{"formula": "tetragonal Mg5Y (101)", "sg": "P4/mmm", "case": "10.0 Å thick film", "xc": "LDA", "work function φ [eV]": 3.8}
{"formula": "tetragonal Sc5Ru4Au (101)", "sg": "P4/mmm", "case": "9.4 Å thick film", "xc": "SOGGA", "remark": "doubtful: it includes the strain energy of another functional's geometry", "surface energy γ [J/m2]": 2.4}
{"formula": "tetragonal Pt5SnP", "sg": "P4/mmm", "case": "point defect Ni_Pt (11-fold site), substituted fraction x = 1/20", "xc": "HSE06", "density of states within about 0.4 eV of the Fermi energy [states/eV per atom]": 0.279}
{"formula": "orthorhombic BaCu3O4", "sg": "Cmmm", "case": "point defect Sn_Cu (site 2 of 2), substituted fraction x = 1/12", "xc": "r2SCAN", "remark": "doubtful", "total spin magnetic moment of the cell [Bohr magnetons]": 3, "maximum local spin moment [Bohr magnetons]": 0.570}